Simulation summary

one Ar atom on free-standing graphene with a trivacancy, at the physisorption minimum by HSE06-D3(BJ) on r2SCAN+rVV10 geometries => total spin magnetic moment 1 Bohr magnetons
Si dangling bond (backed by one Ge, one O and one Si) with Sb in place of the Si near the interface of HfO2/SiO2 on Si0.5Ge0.5(001) strained to Si, distance into Si0.5Ge0.5 from interface 1: 0.6 Å (upper (001) face of Si0.5Ge0.5, SiO2 overlayer) by HSE06 (remark: one site in one model) => spin-only total magnetic moment of the supercell, charge state -1 1 Bohr magnetons, d(Sb–Si), shortest bond of the Sb atom, q = -1 2.551 Å, IAO atomic charge of Sb for the defect in charge state -1 0.18 e, highest Hirshfeld atomic spin density, on Sb, q = -1 0.61 Bohr magnetons